Calculated properties

compound & space group & case & functional & remark & typical Al–Al nearest-neighbor distance [Å] & typical distance d(Al–Ru) to the closest Ru atom [Å] & typical Ru–Ru nearest-neighbor distance [Å] \\
\hline
RuAl & Pm-3m & randomly placed Al vacancies, 11.8 per 100 lattice sites, or 24% of the Al sites, begun with parallel moments & DFT (PBEsol) & relaxed without spin & 2.80 & 2.50 & 2.64 \\